When Bi_Ge (site 9 of 13) in ordered Ge0.8125Si0.1875 [No. 160] (sublattice concentration 1/39) is calculated with PET-OMAD-S (machine-learned potential), the energy of substitution is 1.2 eV.